Q: What does r2SCAN+rVV10 give for PbVO₃Cl (Pnma, orthorhombic) (at 300 K)?
A: The median MFP of heat-carrying phonons is 3.6 nm, the thermal-conductivity-weighted median phonon group velocity is 2.5 km/s and the κ-weighted median phonon relaxation time is 1.1 ps.

Task: estimate the r²SCAN result for Ag₂GaS₃ (Cc, monoclinic) (at 300 K).
Answer: median MFP of heat-carrying phonons 45 nm, thermal-conductivity-weighted median phonon group velocity 1.7 km/s and κ-weighted median phonon relaxation time 21 ps

Task: estimate the r²SCAN result for Ca₃NbN₃ (Cmcm, orthorhombic) (at 600 K).
Answer: median MFP of heat-carrying phonons 13 nm, thermal-conductivity-weighted median phonon group velocity 3.6 km/s and κ-weighted median phonon relaxation time 3.2 ps

Task: estimate the r²SCAN result for Sr2SnO2S2 (C2/m) (at 600 K).
Answer: median MFP of heat-carrying phonons 14 nm, thermal-conductivity-weighted median phonon group velocity 2.6 km/s and κ-weighted median phonon relaxation time 5.1 ps

Task: estimate the r2SCAN+U result for SrMnSeO₆ (P312, trigonal) (at 600 K).
Answer: median MFP of heat-carrying phonons 13 nm, thermal-conductivity-weighted median phonon group velocity 3.1 km/s and κ-weighted median phonon relaxation time 4.5 ps

Q: What does r²SCAN give for M-fergusonite lutetium niobate (at 300 K)?
A: The median MFP of heat-carrying phonons is 19 nm, the thermal-conductivity-weighted median phonon group velocity is 2.9 km/s and the κ-weighted median phonon relaxation time is 5.9 ps.

Q: What does r²SCAN give for Sr₂Ga₂S₅ (Pbca, orthorhombic) (at 600 K)?
A: The median MFP of heat-carrying phonons is 17 nm, the thermal-conductivity-weighted median phonon group velocity is 2.4 km/s and the κ-weighted median phonon relaxation time is 6.5 ps.

Q: What does r2SCAN+rVV10 give for Ba₆PtS₅ (C2/m, monoclinic) (at 600 K)?
A: The median MFP of heat-carrying phonons is 36 nm, the thermal-conductivity-weighted median phonon group velocity is 1.8 km/s and the κ-weighted median phonon relaxation time is 17 ps.

Task: estimate the r²SCAN result for ScInO₃ (R-3, rhombohedral) (at 300 K).
Answer: median MFP of heat-carrying phonons 94 nm, thermal-conductivity-weighted median phonon group velocity 3.5 km/s and κ-weighted median phonon relaxation time 23 ps

Task: estimate the r2SCAN+U result for Mn3Ga2O8 (C2/m) (at 600 K).
Answer: median MFP of heat-carrying phonons 27 nm, thermal-conductivity-weighted median phonon group velocity 3.7 km/s and κ-weighted median phonon relaxation time 5.8 ps

Task: estimate the r²SCAN result for GdBi₂O₄I (P4/mmm, tetragonal) (at 300 K).
Answer: median MFP of heat-carrying phonons 22 nm, thermal-conductivity-weighted median phonon group velocity 1.9 km/s and κ-weighted median phonon relaxation time 13 ps

Task: estimate the r²SCAN result for TaRu₃ (P-6m2, hexagonal) (at 600 K).
Answer: median MFP of heat-carrying phonons 8.0 nm, thermal-conductivity-weighted median phonon group velocity 2.2 km/s and κ-weighted median phonon relaxation time 3.3 ps